Computed values

| Crystal | Symmetry | System | Theory | Lattice parameter a [Å] | c [Å] | Average of the 8 shortest interatomic distances from the doping site [Å] | Volume change per atom [%] |
|---|---|---|---|---|---|---|---|
| Sc2Rh4ZnSn | R-3m | In substituting for Zn, 1 in 4 | DFT-r2SCAN | 4.465 | 21.89 | 2.765 | 1.327 |